Simulation summary

At the r²SCAN+D4 level, ZrH2B2O4 (No. 115) shows a theoretical density of 2.11 g/cm3 and an E_hull (compound itself excluded from the hull) of 217 meV per atom.